At the HSE06+D3 level, SnS (space group Cmc21) shows a volume-normalized sum of all IR mode intensities calculated with HSE06 of 40.07 km/mol per Å³.